Simulation summary

[PBEsol] tetragonal SbY3 (space group P42/n): density ρ = 5.63 g cm⁻³, formation energy with respect to competing phases = 28 meV/atom, D(EF) = 1.41 per eV per atom
[r²SCAN] HgCd3O4 (space group Pmn21): density ρ = 7.53 g cm⁻³, formation energy with respect to competing phases = 113 meV/atom, cohesive energy (E_coh) = 2.82 eV per atom
[r²SCAN] tetragonal Hg2Ru6Ta11 (space group I4/mmm): density ρ = 15.42 g cm⁻³, formation energy with respect to competing phases = 50 meV/atom, cohesive energy (E_coh) = 6.88 eV per atom, D(EF) = 0.30 per eV per atom
[r²SCAN] monoclinic Ga4Hf12N9Y6 (space group C2/m): density ρ = 10.13 g cm⁻³, formation energy with respect to competing phases = 29 meV/atom, cohesive energy (E_coh) = 6.36 eV per atom, D(EF) = 0.35 per eV per atom
[r²SCAN] Cd3Zn7Al4Se15 (space group P1): density ρ = 4.83 g cm⁻³, formation energy with respect to competing phases = 31 meV/atom
[r²SCAN] orthorhombic GdO48SbSn22 (space group Cmm2): density ρ = 6.91 g cm⁻³, formation energy with respect to competing phases = 18 meV/atom, cohesive energy (E_coh) = 4.89 eV per atom
[r²SCAN] orthorhombic AlFePt2 (space group Pmmn): density ρ = 13.81 g cm⁻³, formation energy with respect to competing phases = 40 meV/atom, cohesive energy (E_coh) = 5.58 eV per atom, D(EF) = 0.40 per eV per atom
[r²SCAN] monoclinic ReSi4V (space group P21/m): density ρ = 7.24 g cm⁻³, formation energy with respect to competing phases = 25 meV/atom, cohesive energy (E_coh) = 5.56 eV per atom, D(EF) = 0.14 per eV per atom